Computed values

When LiCd$_2$GaO$_4$ (I$\bar{4}$) is calculated with r2SCAN shifted to the HSE06 gap, the calculated excess of the optical onset over the energy gap is 0.04 eV, the direct absorption edge (α = 10 μm⁻¹) is 3.19 eV, the linear absorption coefficient (direct transitions, 589 nm) is 0.00 per μm and the ideal solar cell efficiency η (thickness L = 0.5 μm, direct absorption) is 10.8 %.

When La$_3$Cu$_2$In$_3$ (P$\bar{6}$2m) is calculated with r2SCAN meta-GGA, the C$_{abs}$/V of a small sphere in water (400–700 nm) is 20 μm²/μm³ and the C$_{abs}$/V of a small sphere in water (700–1350 nm) is 4.7 μm²/μm³.

When Y$_3$Sb$_2$Se (P$\bar{3}$m1) is calculated with r2SCAN+rVV10, the DOS at the Fermi level (SOC included) is 0.28 per eV per atom.

We ran r2SCAN meta-GGA on Na$_2$HPO$_4$·H$_2$O (P$\bar{1}$) and found that its elastic constant C$_{11}$ is 67.1 GPa, its elastic constant C$_{12}$ is 30.0 GPa, its elastic constant C$_{13}$ is 30.7 GPa, its elastic constant C$_{22}$ is 85.2 GPa, its elastic constant C$_{23}$ is 23.5 GPa and its elastic constant C$_{33}$ is 86.2 GPa.